Simulation summary

* low-density a-InGaZnO4 model with ρ = 4.75 g·cm⁻³, 16 non-hydroxyl O atoms (those within 4 Å of the defect) at an O vacancy holding two H (charge +2; as one H on metal and a hydroxyl; the missing O was bonded to 1 In, 1 Ga and 1 Zn; nearest metals Ga at 1.8 Å, In at 2.1 Å, Zn at 2.6 Å, Ga at 3.1 Å and Zn at 3.8 Å): DFT (r2SCAN) (remark: not checked against measurements; a learned potential made the glass; without the cell's charged background, about 0.2 eV higher per unit of positive charge) mean initial-state ΔEB(O 1s) relative to the same atoms with no defect 0.21 eV